At the Meep, on r²SCAN level, La4Fe3IrSi4 in P-4m2 shows a WGP extinction ratio at 365 nm of 28.2 dB and a WGP transmittance at 365 nm of 65 %.

At the DFT-r2SCAN level, Ti in No. 225 (remark: the magnetic order is undecided) shows a total magnetic moment per atom of 0.0 μ_B/atom.

At the DFT-r2SCAN level, the (110) facet of Li10BaMg2 in No. 69 shows a surface energy γ of 0.5 J/m^2.

According to DFT-r2SCAN, the (101) facet of ScMo2O6 in No. 136 has a surface energy γ of 1.2 J/m^2.